1. reaction Co(acac)3* → Co(acac)2* + acac* on Si-terminated CoSi2(111) precovered with 5.4 Cl per nm², 1.49 nm² cell, acac: acetylacetonate: rev-vdW-DF2 (remark: the barrier may be far too high, as the path may not begin at the reactant's lowest pose; a lower path may have been missed; DFT didn't follow the whole path) Co–O distance in the transition state, breaking bond 1.91 angstrom, rigid-slab imaginary frequency at the first-order saddle point, given as a positive number 44 1/cm, Bader charge on the adsorbate in the transition state (net) -0.04 e, zero-point energy contribution to the forward activation barrier -0.01 eV